First-principles data

[DFT-PBEsol] Cu2BeSiSe4 (I-4): bulk modulus = 79 GPa
[DFT-r2SCAN] Li2SrTiS4 (I-42m, no. 121): magnetization M = 0.00 μ_B/atom
[DFT-HSE06] HgCd2Pt3Te6Cl6 (P-31m, no. 162): calculated band gap = 0.57 eV
[r²SCAN+rVV10] KNaAl2Sb8 (P21/m), (101) surface (remark: perhaps lowered by a distortion): surface energy per unit area = 0.54 J/m²
[DFT-r2SCAN] K2GeH2 (P-1, no. 2): mass density = 1.60 g/cm3, energy above the convex hull of competing phases = 127 meV/atom, energy of cohesion = 2.18 eV per atom, Fermi-level density of states = 0.17 per eV per atom
[DFT-HSE06] BaFeN3 (Cmcm, no. 63): calculated E_g (direct) = 1.73 eV
[DFT-HSE06] Zn2Al3SiAsTe7 (Pm, no. 6): calculated band gap = 1.87 eV
[DFT-HSE06] CuVMoO6 (C2, no. 5): calculated E_g (direct) = 0.95 eV
[DFT-r2SCAN] AlSn2Ge2TaO12 (Cmm2): G = 121 GPa, E-modulus = 310 GPa
[r²SCAN+U] GdTiO3 (Pnma, no. 62): ΔH_f = -3.55 eV per atom
[DFT-r2SCAN] PbW4O12 (Im-3m, no. 229): mass density = 8.26 g/cm3, energy above the convex hull of competing phases = 22 meV/atom, energy of cohesion = 6.24 eV per atom, Fermi-level density of states = 0.16 per eV per atom
[DFT-PBEsol] Sr4RuSi (P4/nmm, no. 129): cell volume per atom = 37.8 Å3/atom
[DFT-PBEsol] calcium gallate (P2_12_12_1, no. 19): G = 57 GPa, E-modulus = 146 GPa
[r²SCAN+U] SrFe2O4 (Pnma, no. 62): ΔH_f = -2.12 eV per atom
[DFT-r2SCAN] sulvanite-type copper tantalum telluride, (311) face (remark: may be polar): surface energy per unit area = 0.55 J/m²
[DD-RSH-CAM with spin-orbit coupling] CsLaIn4I8 (P1): calculated bandgap difference (lowest direct − fundamental, DD-RSH-CAM) = 0.14 eV